## gas-phase ligand exchange Ru(C2H5)Cp(CO)2 + Al(CH3)3 → Ru(CH3)Cp(CO)2 + Al(C2H5)(CH3)2
ωB97X-D3(BJ) results
relative entropy ΔS of the singlet TS in step 2 of 2 at 298 K and 1 bar (separated reactants as zero): -209.1 J/(mol K)
ZPE correction to the TS enthalpy relative to the isolated reactants (singlet surface, step 2 of 2): 9.1 kJ mol⁻¹

## the gas-phase dissociation RhF5 → RhF4 + F
ωB97M-V//ωB97X-D3(BJ) results
remark: not checked against measurements
bond cleavage energy at 0 K: 1.38 eV

## tetragonal SnO2 (P42/mnm) with 4.17% of the Sn atoms replaced by Mo (1.1×10²¹ cm⁻³), periodic neutral impurities, r2SCAN lattice of the undoped host, spin-orbit coupling neglected
HSE06 on r²SCAN geometries results
remark: this method missed its lab check; other states lie between the host-like edges
computed doping-induced band gap change between the host-like band edges: 0.138 eV

## amorphous InGaZnO4 (cooled at 270 K/ps), O atom (bonded to 4 Zn at 1.87 to 1.94 Å), defect-free, quenched sample 5
r²SCAN with semicore states results
remark: such values missed their lab check; a learned potential made the glass
¹⁷O quadrupolar coupling constant C_Q: 0.66 MHz

## glassy Ga2O3, O atom (of a hydroxyl; neighbours Ga at 1.96 Å (which has 4 O), Ga at 2.15 Å (6 O), Ga at 2.25 Å (5 O); H at 0.979 Å; 0.98 Å from the defect) at interstitial H (charge +1; as a hydroxyl; nearest metals Ga at 2.5 Å, Ga at 2.7 Å, Ga at 2.8 Å, Ga at 2.8 Å and Ga at 2.8 Å)
r²SCAN ΔSCF results
remark: a learned potential made the glass; without the cell's charged background, about 0.2 eV higher per unit of positive charge
O 1s core-level binding energy shift relative to the O average in the defect-free film: 1.76 eV

## a parallel bilayer of PtS2 on GaS in AbbA CaB stacking, sites lettered from the bottom, anions in capitals, strained to a common lattice
HSE06-D3(BJ) on r²SCAN+rVV10 geometries results
remark: not checked against measurements; sensitive to the layer spacing, which this method didn't relax
relative energy (AbbA BcA stacking taken as zero): 5.93 meV per unit cell

## near-interface N dangling bond with three Ga back bonds for Si<sub>3</sub>N<sub>4</sub> on polar-oriented GaN, 0.8 Å into the GaN from interface 2, the N face, (000-1), of GaN against Si3N4, total charge 0, reaction: N• + H2 → N-H + H
r²SCAN+rVV10 results
remark: one path at one site in one model; the released atom ends up bonded, not free; the start is hardly a minimum; the reactants have a lower arrangement; not checked against measurements
initial-state energy on the reaction path, measured from the bare neutral dangling bond and isolated H2: 0.24 eV

## dissociative electron ionisation of an isolated RhI molecule (products: Rh, I⁺, 2 e⁻)
r²SCAN-D4//ωB97X-D3(BJ) results
remark: not checked against measurements; includes a large, rough spin-orbit shift; a ground state's spin is unsure; an atom's spin-orbit lowering may be too small
0 K thermochemical threshold energy: 13.06 eV

## S-decorated O vacancy near the interface of amorphous Al2O3 on amorphous InGaZnO4, within non-crystalline Al2O3, 0.6 Å from interface no. 1
HSE06 hybrid DFT results
remark: one site in one model
integrated spin density in charge state 0: 0.00 Bohr magnetons
minimum bond length at the S atom (S–Al bond), charge state 0: 2.342 angstrom
IAO charge of the S atom, charge state 0: -0.43 e

## reaction Sc(CH3C(CH2)CH3)Cp2* → ScCp2* + CH3C(CH2)CH3* on Al/Sc-terminated Al3Sc(111)
harmonic transition-state theory on RPBE//rev-vdW-DF2 results
remark: the path may rise further; only an estimate, as no saddle converged
base-10 logarithm of the forward reaction rate constant in s⁻¹ at 200 °C: 11.5
base-10 logarithm of the forward reaction rate constant in s⁻¹ at 300 °C: 11.6
base-10 logarithm of the forward reaction rate constant in s⁻¹ at 400 °C: 11.7
log10 kb (s⁻¹ per site, unit coverages) at 300 °C: 8.1

## InGaZnO4 (R3m) doped with antimony to 7.7×10²⁰ atoms/cm³ (6.25% of the zinc sites), non-SOC calculation, crystal with distinct Ga and Zn layers, ordered array of charge-neutral dopants, local symmetry Cs, undoped lattice constants from r2SCAN
TASK on r²SCAN geometries results
remark: not checked against measurements
Fermi energy measured from the bottom of the conduction band in the dopant-free host with as many added electrons and a uniform neutralizing background: 0.925 eV

## Cu at an Ru site in a-Ru80P20, site-averaged
PBEsol on r²SCAN geometries results
remark: the same calculation in r2SCAN missed its lab check; a learned potential made the glass; sites were chosen for an easy hop of the host's atom
ΔEa vs Ru self-diffusion, vacancy hop (barrier difference − binding): -0.60 eV

## adsorbed Ti adatom on a free-standing single puckered layer of GeS
HSE06 hybrid DFT results
remark: the same atoms are lower as another defect; such sites, shapes and spins missed their lab check
net spin magnetic moment (q = -1): 3 Bohr magnetons
minimum Ti–S distance for defect charge -1: 2.39 angstrom
vertical distance of Ti above the outermost atomic plane, charge -1: 1.15 angstrom
atomic charge of Ti by Bader partitioning, total charge -1: 1.05 e

## monoclinic HfO2 (P21/c), F on O's site next to N on O's site, charge -1, spin 1/2, on the O site with 4 Hf at a mean 2.20 Å and the O site with 3 Hf at a mean 2.08 Å, about C1 symmetry, nucleus: Hf with 7 O at 2.07 to 2.24 Å, 3.19 Å from the atom with the most spin
PBEsol on HSE06 geometries results
remark: hardly checked against measurements for such a metal; the orbital term is left out, and may be large; the isotropic part lacks core polarization
Hf-177 isotropic HFCC: -10.7 MHz
¹⁷⁷Hf anisotropic hyperfine parameter b (A∥ = a + 2b): 5.80 MHz

## surface reaction NH3_ads + O_ads → NH2_ads + OH_ads on Si-terminated tetragonal MoSi2(112)
harmonic transition-state theory on rev-vdW-DF2 results
remark: this method missed its lab check on barriers; the surface itself rearranges; the barrier may be too low, as DFT didn't follow the whole path
log10 kb (s⁻¹ per site, unit coverages) at 300 °C: 5.5

## β-Si3N4(0001) surface with 6.0 NH2/nm² and 6.0 NH/nm², reaction N-HfCl(NH2)2* + NH3 → N-Hf(NH2)3* + HCl (co-reactant's ligand exchange; following N-H* + HfCl4 → N-HfCl3* + HCl and then N-HfCl3* + NH3 → N-HfCl2(NH2)* + HCl and then N-HfCl2(NH2)* + NH3 → N-HfCl(NH2)2* + HCl; the grafted Hf is bonded to one N and three NH2 of the surface), lateral cell area of 1.50 nm²
r²SCAN+rVV10 results
d(Hf-N) of the new bond, product: 2.11 angstrom

## gaseous Zr(NMe2)2, name: bis(dimethylamido)zirconium
r²SCAN-D4//ωB97X-D3(BJ) results
remark: not checked against measurements; a ground state's spin is unsure; not a one-electron transition, so may not be a spectrum's first strong band
VIE: 5.54 eV

## CH3F adsorbed on Rh(111)
rev-vdW-DF2 results
ΔE_ZPE upon adsorption: 0.02 eV
Bader charge on the adsorbate (net): -0.03 e
ΔΦ_ads at an area of 1.01 nm² per adsorbate: -0.54 eV
highest harmonic vibrational frequency of the adsorbate: 3041 1/cm

## CH3CH(ads) → CH3(ads) + CH(ads) on CoSi2(111) with Si termination
r²SCAN+rVV10//rev-vdW-DF2 results
remark: the same calculation in rev-vdW-DF2 missed its lab check
barrier height from the adsorbed reactant to the transition state: 2.20 eV

## reactant complex of the gas-phase abstraction Ir(EtCp)(cod) + CH3 → Ir(cyclo[C(CHCH3)CHCHCHCH])(cod) + CH4, doublet; cod: 1,5-cyclooctadiene
ωB97X-D3(BJ) results
entropy with respect to the infinitely separated reactants (298 K, 1 bar): -99.1 J/(mol K)
Hirshfeld charge of the first reactant fragment: -0.02 e
spin density summed over the first reactant's atoms: 0.04

## gas-phase reaction AlMe2Cl(PMe3) → AlMe2Cl + PMe3
r²SCAN-D4//PBE0-D3(BJ) results
remark: this method missed its lab check
bond dissociation energy at 298 K (as an enthalpy): 110.2 kJ mol⁻¹

## amorphous oxide with a metal composition of In:Ga:Zn = 2:1:1, O atom (bonded to 2 In and 1 Ga; 3.74 Å from the defect) at interstitial H (charge -1; as H on metal; nearest metals Ga at 1.9 Å, In at 2.0 Å, Zn at 2.5 Å, In at 3.0 Å and In at 3.1 Å)
r2SCAN meta-GGA results
remark: such values missed their lab check; a learned potential made the glass; usually not the lowest form at this charge
¹⁷O quadrupolar coupling constant C_Q: 4.17 MHz
quadrupolar asymmetry: 0.50

## wurtzite AlN with Sr on 8.33% of the cation sites and Hf on 8.33% of the cation sites, stress-free, one quasi-random Al40Sr4Hf4N48 cell
r²SCAN+rVV10 results
open-circuit LA velocity along c, vL^D: 8.62 km s⁻¹

## gas-phase reaction Ge(OtBu)4 → Ge(OH)(OtBu)3 + Me2C=CH2
ωB97M(2)//PBE0-D3(BJ) results
remark: not checked against measurements
reaction enthalpy at 298 K: 69.3 kJ mol⁻¹

## gaseous FeBr2⁺, sextet, cation of: iron dibromide
ωB97M-V//ωB97X-D3(BJ) results
remark: the quartet is spin-contaminated, so the true gap may differ much
ΔE_elec (quartet − sextet): 0.50 eV

## gas-phase reaction PH3 + NH3 → PH2(NH2) + H2
transition-state theory on PBE0-D3(BJ) results
remark: not checked against measurements; the barrier from the reactants' complex may be much higher
log10 of the pseudo-first-order rate constant in s⁻¹ at 100 Pa of co-reactant and 200 °C: -23.8
log10 of the pseudo-first-order rate constant in s⁻¹ at 100 Pa of co-reactant and 300 °C: -19.1
log10 of the pseudo-first-order rate constant in s⁻¹ at 100 Pa of co-reactant and 400 °C: -15.7

## tetragonal (P42/nmc) ZrO2 with Ti on 12.5% of the cation sites, clamped to the polar phase's (001) plane at +2% biaxial strain, in its own lowest orientation, one quasi-random Zr28Ti4O64 cell
DFT-LDA results
remark: not checked against measurements; the tetragonal cell is distorted, and is tetragonal only on average
smallest of the three pseudocubic lattice parameters: 4.975 angstrom
intermediate pseudo-cubic cell parameter: 5.071 angstrom
largest pseudocubic lattice parameter: 5.289 angstrom

## W(NtBu)2(NMe2)2 adsorbed on a free sheet of graphene, coverage 0.77 per nm², intact
r²SCAN+rVV10 results
surface preparation energy (distortion to the adsorption geometry): 0.00 eV
E_def(adsorbate): 0.02 eV
ΔE_int of the deformed adsorbate and slab: -0.80 eV
nonlocal vdW term of the adsorption energy: -0.62 eV

## otherwise H-covered Si(001)-2×1 under +1.5% in-plane strain, reaction Cl* + H* → HCl(g) (recombinative desorption; both atoms leave one Si atom) with both atoms from the first of two neighbouring top atoms that aren't dimerised (SiH-Cl and SiH-H), lateral cell area of 2.44 nm²
transition-state theory on HSE06-D3(BJ)//r²SCAN+rVV10 results
remark: r2SCAN+rVV10 missed its lab check on barriers
decadic logarithm of the kinetic constant for passing over the barrier, k in s⁻¹, at 400 °C: -6.0
decadic logarithm of the kinetic constant for passing over the barrier, k in s⁻¹, at 600 °C: -1.4
decadic logarithm of the kinetic constant for passing over the barrier, k in s⁻¹, at 800 °C: 1.5
decadic logarithm of the kinetic constant for passing over the barrier, k in s⁻¹, at 1000 °C: 3.4

## bare (110) face of tungsten, reaction HfCp2Me2 → Hf(C5H5)2Me* + Me* (HfCp2Me2 = bis(cyclopentadienyl)dimethylhafnium) at a full inhibitor layer of 3-hexyne (bound by hexyne → C6H9* + ½ H2; 3.4 per nm²), less one molecule per cell,, 1.48 nm² surface unit cell, gas-phase pressure of 10 Pa
transition-state theory on optB88-vdW//r²SCAN+rVV10 results
remark: not checked against measurements; from a constrained structure, not a true saddle; other bonds change too; with estimated vibrations
base-10 logarithm of the reverse rate coefficient in s⁻¹ at 250 °C: -1.1

## HF-induced Si–O scission in the Si(SiH3)3-OH cluster model of silicon under aqueous conditions, explicit solvation by 3 further H2O, 1 mol dm⁻³ etchant, by an associative mechanism
ωB97M-V/C-PCM//B3LYP-D4 results
remark: this method missed its lab check
G(reactant complex) − G(separated reactants) at 25 °C: 21.3 kJ mol⁻¹
Gibbs energy change at 25 °C on going from the separated reactants to transition state 1 (Si-F formation accompanied by 2 H transfers): 79.8 kJ mol⁻¹
ΔG(separated reactants → intermediate adduct) at 25 °C: 74.1 kJ mol⁻¹
Gibbs free energy change from the separated reactants to the product complex at 25 °C: 9.2 kJ mol⁻¹

## Si-substituted Hf0.5Zr0.5O2 with the tetragonal P42/nmc structure and an Si cation fraction of 6.25%, epitaxially strained to the (111) plane of the polar phase at -2% biaxial strain, in its own lowest-energy orientation, single Hf15Zr15Si2O64 SQS
DFT-LDA results
remark: the same calculation in r2SCAN+rVV10 missed its lab check; the tetragonal cell is distorted, and is tetragonal only on average
mean static k value at fixed strain: 29.2
clamped static out-of-plane κ for a fourfold axis about 55° to the film normal: 32.6
lowest principal static dielectric constant at constant strain: 19.2
middle principal static relative permittivity at fixed strain: 30.4
largest principal static dielectric constant at fixed strain: 37.9